Computed values

TiSi3C4 [Pmm2], +0.5% biaxial strain in the (001) plane
functional: GFN1-xTB (tight binding)
strain-induced change in total energy: 0.507 meV per atom
average in-plane stress (tensile positive): 1.423 GPa

NbAs2 [C2/m], +3% biaxial strain in the (100) plane
functional: DFT (PBEsol)
strain-induced change in total energy: 24.34 meV per atom
average in-plane stress (tensile positive): 6.998 GPa

HfO<sub>2</sub> [#29], +2% biaxial (100) strain at constant perpendicular cell length
functional: r2SCAN meta-GGA
strain-induced change in total energy: 15.04 meV per atom
average in-plane stress (tensile positive): 10.50 GPa

AlAsInP [#156], [1-100] axis strained uniaxially by -1.5%
functional: PET-OMat-S (machine-learned potential)
strain-induced change in total energy: 1.623 meV per atom
tension-positive uniaxial stress: -1.373 GPa

BaGeO<sub>3</sub> [#148], (11-20)-plane biaxial strain: +0.5%
functional: rigid-ion Morse (force field)
strain-induced change in total energy: 0.469 meV per atom
average in-plane stress (tensile positive): 1.062 GPa

wurtzite CdSe [P63mc], -1% biaxial strain in the (10-10) plane
functional: r2SCAN meta-GGA
strain-induced change in total energy: 1.445 meV per atom
average in-plane stress (tensile positive): -0.684 GPa

Si<sub>5</sub>Sn [#119], [001] axis strained uniaxially by -1.5%
functional: GFN1-xTB (tight binding)
strain-induced change in total energy: 1.232 meV per atom
tension-positive uniaxial stress: -1.114 GPa

AsClSr<sub>2</sub> [#166], +3% biaxial (0001) strain at constant perpendicular cell length
functional: PBEsol+D3
strain-induced change in total energy: 14.27 meV per atom
average in-plane stress (tensile positive): 2.385 GPa

Ge<sub>2</sub>SSe<sub>3</sub>Sn<sub>2</sub> [#160], [11-20] axis strained uniaxially by +0.75%
functional: DFT (PBEsol)
remark: doubtful: it relaxed to a cell whose proportions differ from the given one's by over 8%
strain-induced change in total energy: 0.269 meV per atom
tension-positive uniaxial stress: 0.496 GPa

AlCu<sub>2</sub>GaSe<sub>4</sub> [#82], +5.4% [110]/[001] shear strain
functional: r2SCAN+D3(BJ)
strain-induced change in total energy: 8.555 meV per atom
tangential stress: 2.373 GPa

Cd<sub>4</sub>S<sub>2</sub>Se<sub>3</sub>Zn [#160], (0001)-plane biaxial strain: +2%
functional: DFT (PBEsol)
strain-induced change in total energy: 5.640 meV per atom
average in-plane stress (tensile positive): 1.746 GPa

Cs2Cd2SSe2 [C2/m], -1% biaxial strain in the (100) plane
functional: SevenNet-0+D3(BJ) (machine-learned potential)
strain-induced change in total energy: 0.709 meV per atom
average in-plane stress (tensile positive): -0.345 GPa

Al5Sb3As2 [Cm], +2.25% biaxial strain in the (001) plane, other dimensions held
functional: DFT (PBEsol)
strain-induced change in total energy: 11.17 meV per atom
average in-plane stress (tensile positive): 2.864 GPa

Cl<sub>6</sub>LiRbSn [#149], (0001)-plane biaxial strain: +1.6%
functional: r2SCAN meta-GGA
strain-induced change in total energy: 1.331 meV per atom
average in-plane stress (tensile positive): 0.429 GPa

Ca<sub>3</sub>S<sub>2</sub>Te [#164], (0001)-plane biaxial strain: -0.75%
functional: DFT (PBEsol)
strain-induced change in total energy: 0.883 meV per atom
average in-plane stress (tensile positive): -0.751 GPa

4H-CSi [#186], (0001)-plane biaxial strain: -3.6%
functional: PET-OMat-S (machine-learned potential)
strain-induced change in total energy: 53.21 meV per atom
average in-plane stress (tensile positive): -24.05 GPa

stannite Cu₂HgSnTe₄, applied [110]–[001] shear of +1.5%
functional: MACE-MPA-0 (machine-learned potential)
strain-induced change in total energy: 0.474 meV per atom
tangential stress: 0.324 GPa

bromellite (BeO), +2.25% [1-100]/[11-20] shear strain
functional: r2SCAN+D3(BJ)-ATM
strain-induced change in total energy: 1.822 meV per atom
tangential stress: 3.813 GPa

KRbTl2O2 [Cm], -1.6% biaxial strain in the (010) plane
functional: r2SCAN+D3(BJ)
strain-induced change in total energy: 2.124 meV per atom
average in-plane stress (tensile positive): -0.906 GPa

inverse perovskite InNTi<sub>3</sub>, uniaxially strained by +4.5% along [001], zero transverse strain
functional: DFT-LDA
strain-induced change in total energy: 15.01 meV per atom
tension-positive uniaxial stress: 7.962 GPa

ClCs<sub>4</sub>I<sub>4</sub>Tl [#79], [100] axis strained uniaxially by -1.6%
functional: DFT (PBEsol)
strain-induced change in total energy: 0.666 meV per atom
tension-positive uniaxial stress: -0.264 GPa

Ca<sub>2</sub>MgN<sub>2</sub> [#12], (001)-plane biaxial strain: +1%
functional: MACE-MPA-0 (machine-learned potential)
strain-induced change in total energy: 1.419 meV per atom
average in-plane stress (tensile positive): 1.291 GPa

Al<sub>4</sub>AsP<sub>3</sub> [#115], [100] axis strained uniaxially by +1.6%
functional: PET-OMat-S (machine-learned potential)
strain-induced change in total energy: 1.929 meV per atom
tension-positive uniaxial stress: 1.807 GPa

MgZnCuInS4 [I-4], +2.25% shear strain between [001] and [110]
functional: DFT (PBEsol)
strain-induced change in total energy: 1.204 meV per atom
tangential stress: 0.825 GPa